Simulation summary

At the PBE level, a (100)-oriented surface of NbWMo [Fmm2, no. 42] (d_slab = 4.8 Å) shows a workfunction of 3.45 eV.
According to PBE, a (110)-oriented surface of TaReS2Te2 [Imm2, no. 44] (d_slab = 5.1 Å) has a workfunction of 4.80 eV.
According to r2SCAN, a (111) film of IrSi2 (about 10 Å thick, with Ge for the outermost Si) (remark: doubtful) has a workfunction of 4.74 eV.
At the r2SCAN level, P(S) (next to 1 Mo and 2 Ta) in a sheet of TaMoS4 (with 12.5% phosphorus) (remark: doubtful) shows a workfunction of 6.10 eV.